formula & space group & theory & mean atomic volume [Å^3/atom] \\
\hline
SrLa2Te4 & #122 & hybrid DFT (HSE06) & 33.1 \\
BaC6 & #194 & DFT (r2SCAN) & 12.2 \\